Calculated properties

We ran r²SCAN on K₂BrCl in P4/nmm (2 + 2 superlattice) and found that its volumetric mass density is 2.385 g cm⁻³, its mean nearest-neighbour distance is 3.162 Å, its lattice parameter a is 4.573 Å, its unit-cell edge length c is 12.89 Å, its average distance from Br to its 6 nearest neighbors is 3.256 Å and its average distance from Cl to its 6 nearest neighbors is 3.205 Å. When intermetallic YLu in P6̄m2 (3 + 3 superlattice) is calculated with r²SCAN, the volumetric mass density is 7.005 g cm⁻³, the mean nearest-neighbour distance is 3.455 Å, the lattice parameter a is 3.594 Å, the unit-cell edge length c is 16.77 Å, the average distance from Lu to its 12 nearest neighbors is 3.511 Å and the average distance from Y to its 12 nearest neighbors is 3.565 Å.